| compound | symmetry | case | theory | remark | result | observed |
|---|---|---|---|---|---|---|
| PtSn | Pm-3m | on the lattice of CoSn | PBEsol | - | mean nearest-neighbor separation 2.687 Å; average Pt-site bond length (8 nearest neighbors) 2.687 Å | - |
| ZrPtS4 | P2/m | +0.8% biaxial strain in the (100) plane | PBE+D3(BJ) | - | cell parameter a 5.587 Å; lattice parameter b 3.637 Å; c-axis length 5.872 Å; ρ 5.776 g/cm^3; mean nearest-neighbor separation 2.452 Å; shortest Zr–neighbor distance in the first coordination shell 2.550 Å | - |
| cubic BaHfNbO6Sr | F-43m, No. 216 | - | PBE | - | average volume per atom 14 Å3/atom | - |
| hexagonal MoSe8Sn3 | P-6m2, No. 187 | - | RPBE | doubtful: it includes the strain energy of another functional's geometry | enthalpy of formation -0.1 eV atom⁻¹ | - |
| 1T-RhTe2 | - | - | optB88-vdW | doubtful: it includes the strain energy of another functional's geometry | enthalpy of formation -0.3 eV atom⁻¹ | - |
| monoclinic ReSe4W | Pm, No. 6 | - | PBE+D3(BJ) | - | ρ 9.412 g/cm^3; mean nearest-neighbor separation 2.522 Å; cell parameter a 5.890 Å; lattice parameter b 3.228 Å; c-axis length 12.81 Å; cell angle beta (conventional cell) 96.33 ° | - |
| orthorhombic BiO6Pb2V | Amm2, No. 38 | - | PBE | doubtful: it includes the strain energy of another functional's geometry | enthalpy of formation -1.6 eV atom⁻¹ | - |
| InGaSe2 | R3m | -1.6% biaxial strain in the (0001) plane | PBE0@PBE | - | calculated lowest direct band-gap energy E_dir 1.774 eV | - |
| tetragonal MnS | I-4m2, No. 119 | (001) plane strained biaxially by -1.5% | PBEsol | - | magnetization M 0.0 μB/atom | - |
| hexagonal ordered W0.5Mo0.5Ru3 | P-6m2, No. 187 | -2% strain applied along the [0001] axis | PBE | - | mean density of states in a window of roughly ±0.2 eV centred on EF 1.036 states/eV per atom; strain-induced change in total energy 9.191 meV/atom; uniaxial stress σ (positive in tension) -10.11 GPa | - |
| rhombohedral Hf5NO4 | R-3m, No. 166 | in the Hf5C4N lattice | PBEsol | - | calculated band gap 0.0 eV | - |
| rhombohedral AgFe2Mn3O8 | R3m, No. 160 | external pressure of 3 GPa | RPBE | - | mean density of states in a window of roughly ±0.4 eV centred on EF 0.553 states/eV per atom; spin polarisation in the vicinity of the Fermi level -88.54 %; highest spin magnetic moment among all atomic sites 3.718 Bohr magnetons | - |
| orthorhombic Ag2Al6Co2CuNi | Pmm2, No. 25 | - | LDA | - | magnetization M 0.0 μB/atom | - |
| hexagonal NbReS2Se2 | P-6m2, No. 187 | - | PET-OMat-S (machine-learned potential) | doubtful: it includes the strain energy of another functional's geometry | enthalpy of formation -0.5 eV atom⁻¹ | - |
| hexagonal O2Ti | P6222, No. 180 | shear strain of +1.5% between the [1-100] and [11-20] directions | GFN1-xTB (tight binding) | - | calculated band gap 3.1 eV | unstrained O2Ti (phase not stated): band gap 3.0 eV (bulk) |
| orthorhombic AuCuSn8 | C222, No. 21 | shear strain of +3% between the [100] and [001] directions | r2SCAN | - | strain-induced change in total energy 2.073 meV/atom; shear stress σs 0.890 GPa | - |
| 2H-CuGaO2 | - | (0001) plane strained biaxially by +1% | r²SCAN+D3(BJ) | - | strain-induced change in total energy 2.068 meV/atom; mean biaxial stress (tension positive) 3.026 GPa | - |
| monoclinic ordered Zr0.25Ti0.75O2 | Cm, No. 8 | - | HSEsol | - | calculated band gap 4.3 eV | - |
| rhombohedral Al7As2P3Sb2 | R3m, No. 160 | - | PBEsol | without LO-TO splitting | ω_max(Γ) 449 cm⁻¹ | - |
| tetragonal F2Sn | P41212, No. 92 | (110) plane strained biaxially by +1% | PBE | - | lowest zone-centre optic mode frequency (negative when imaginary) 28.57 cm⁻¹; mean electronic dielectric constant ε∞ 3.159; polarization-averaged long-wavelength refractive index 1.777 | - |
| HfTiO2S2 | Cmmm | - | MACE-MPA-0 (machine-learned potential) | - | average volume per atom 16 Å3/atom | - |
| orthorhombic Ag2Cu7NiPt2 | Pmmm, No. 47 | (001) plane strained biaxially by -2.4% | PBE | - | average volume per atom 13 Å3/atom | - |
| trigonal ordered Cd0.5Zn0.5Se | P3m1, No. 156 | - | r2SCAN | without LO-TO splitting | ω_max(Γ) 209 cm⁻¹ | - |
| Pd4SiGe | P-6m2 | - | PBE | - | mean density of states in a window of roughly ±0.2 eV centred on EF 0.488 states/eV per atom | - |
| cubic perovskite FeLaO3 | - | external pressure of 6 GPa | WC | doubtful | magnetization M 0.5 μB/atom | FeLaO3 (orthorhombic perovskite, Pnma) at ambient pressure: saturation moment per atom 0.0088 μB (single crystal, in a saturating field, weak ferromagnetic moment of canted antiferromagnet, bulk) |
| W3Mo | R-3m | +3.6% biaxial strain in the (11-20) plane, other dimensions held | PBE | - | mean density of states in a window of roughly ±0.2 eV centred on EF 0.517 states/eV per atom; Fermi velocity averaged over the Fermi surface 6.971 10⁵ m/s; strain-induced change in total energy 78.90 meV/atom; mean biaxial stress (tension positive) 20.21 GPa | - |
| tetragonal BaO2 | I4/mmm, No. 139 | - | PBE | - | hole effective mass (harmonic mean over directions) 2.899 m₀ | - |
| SSeZr | - | sheet | HSE06@PBE | - | calculated band gap 1.5 eV | - |
| orthorhombic KLaO6Zr2 | Pmm2, No. 25 | - | HSE06 | - | calculated band gap 4.8 eV | - |
| kesterite Ag2Se4SiZn | - | - | optB88-vdW | - | enthalpy of formation -0.4 eV atom⁻¹ | - |
| orthorhombic GeHfO4 | Cmmm, No. 65 | - | GW (G₀W₀@PBE) | - | calculated lowest direct band-gap energy E_dir 2.963 eV | - |
| rutile F2Mg | - | (001) plane strained biaxially by +0.5% | PBEsol | - | lowest zone-centre optic mode frequency (negative when imaginary) 86.77 cm⁻¹; mean electronic dielectric constant ε∞ 1.997; polarization-averaged long-wavelength refractive index 1.413; optical birefringence (extraordinary minus ordinary) 0.011 | unstrained F2Mg (P42/mnm): refractive index 1.35 (infrared), size of the birefringence 0.012 (single crystal, at 589.3 nm); unstrained F2Mg (rutile, P42/mnm): electronic permittivity 1.9 |